Simulation summary

The (010) surface of MgCu2SiSSe3 (space group Cm) (7.9 Å film) was studied in SCAN+rVV10, where its EA equals 3.73 eV.

Within DFT (r2SCAN), Ba5Se3STe (space group Imm2, No. 44) is found to have an energy relative to the composition-weighted average of Ba5Se4Te and Ba5S4Te in their Immm forms of 4.747 meV per atom.